r2SCAN gives GaSb grown at 520 °C (anion share 0) with Ge at a doping level of 10^18.1 cm⁻³ a log₁₀(p/cm⁻³) of 19.59, an acceptor transition level relative to the VBM of 0.0103 eV and a chemical potential excess over saturation of -0.772 eV.